Computed values

DFT (r2SCAN) predicts that a Ti-for-vanadium substitution (next to 8 Pd and 4 V) in V3Pd5 (Cmmm) (1 in 12) has a lattice parameter a of 7.718 Å, a b of 7.810 Å, a length of lattice vector c of 3.773 Å, an average distance from the dopant site to its 12 nearest neighbors of 2.722 Å and a relative change in volume per atom of 0.591 %.
DFT (r2SCAN) predicts that WRu2 (I41/amd) has a lattice parameter a of 3.816 Å, a length of lattice vector c of 23.62 Å, a volumetric mass density of 14.91 g/cm3, a mean nearest-neighbour distance of 2.672 Å and a smallest interatomic separation of 2.658 Å.
DFT (r2SCAN) gives Ta2Sn (I4/mmm) a lattice parameter a of 3.545 Å and a length of lattice vector c of 9.052 Å.
DFT (r2SCAN) predicts that BeZnSe2 (P-4m2) has a lattice parameter a of 3.812 Å and a length of lattice vector c of 5.468 Å.
HSE06+D3 gives S substituting for F (site 1 of 3) in MgAu2F8 (C2/m) (1 in 24) a lattice parameter a of 9.072 Å, a b of 6.493 Å, a length of lattice vector c of 5.620 Å, an average distance from the dopant site to its 2 nearest neighbors of 2.375 Å and a relative change in volume per atom of 4.717 %.
DFT (r2SCAN) predicts that a Ge-for-Ta substitution in β-TaNO (P21/c) (1 in 8) has a lattice parameter a of 4.978 Å, a b of 5.005 Å, a length of lattice vector c of 5.196 Å, an average distance from the dopant site to its 7 nearest neighbors of 2.078 Å and a relative change in volume per atom of -0.576 %.
hybrid DFT (HSE06) predicts that In2Ti2O7 (C2/m) has a lattice parameter a of 6.471 Å, a b of 9.080 Å, a length of lattice vector c of 5.204 Å, a volumetric mass density of 4.834 g/cm3, a mean nearest-neighbour distance of 1.877 Å and an angle between the a and c axes of the conventional cell of 100.7 degrees.
DFT (r2SCAN) predicts that a Te-for-Se substitution (next to 4 Rh) in AgRh5Se8 (F-43m) (12.5% Te) has a lattice parameter a of 10.53 Å, an average distance from the dopant site to its 4 nearest neighbors of 2.613 Å and a relative change in volume per atom of 2.599 %.
DFT (r2SCAN) gives Ca substituting for Nb in LiNbO2 (P63/mmc) (1 in 8) a lattice parameter a of 2.945 Å, a length of lattice vector c of 10.40 Å, an average distance from the dopant site to its 6 nearest neighbors of 2.241 Å and a relative change in volume per atom of 2.507 %.
DFT (r2SCAN) gives a S-for-P substitution in Pd5ZnP (P4/mmm) (1 in 4) a lattice parameter a of 3.896 Å, a length of lattice vector c of 6.807 Å, an average distance from the dopant site to its 8 nearest neighbors of 2.429 Å and a relative change in volume per atom of 0.258 %.
DFT (r2SCAN) predicts that LaRh2P2 (I4/mmm) has a lattice parameter a of 4.196 Å and a length of lattice vector c of 19.30 Å.
DFT (r2SCAN) gives Nb substituting for V in B2 VRu (Pm-3m) (1 in 16) a lattice parameter a of 2.999 Å, an average distance from the dopant site to its 8 nearest neighbors of 2.703 Å and a relative change in volume per atom of 1.261 %.
DFT (r2SCAN) gives an Au-for-Cu substitution in Ni3CuAl6 (P3m1) (1 in 4) a lattice parameter a of 4.046 Å, a length of lattice vector c of 9.819 Å, an average distance from the dopant site to its 11 nearest neighbors of 2.648 Å and a relative change in volume per atom of 1.280 %.
r2SCAN+D3(BJ) gives a Bi-for-Se substitution (next to 3 Zr) in HfZrS2Se2 (P2/m) (1 in 8) a lattice parameter a of 6.435 Å, a b of 3.680 Å, a length of lattice vector c of 12.43 Å, an average distance from the dopant site to its 3 nearest neighbors of 3.035 Å and a relative change in volume per atom of 1.837 %.
DFT-PBEsol predicts that Sb substituting for Sn (next to 4 Si) in Si2GeSn (P1) (1 in 8) has a lattice parameter a of 4.090 Å, a b of 6.651 Å, a length of lattice vector c of 7.612 Å, an average distance from the dopant site to its 4 nearest neighbors of 2.568 Å and a relative change in volume per atom of -0.097 %.
In the lab, TiO2 (I41/amd) shows a = 3.784, c = 9.515 Å (anatase). DFT-PBEsol gives anatase TiO2 (I41/amd) a lattice parameter a of 3.770 Å and a length of lattice vector c of 9.553 Å.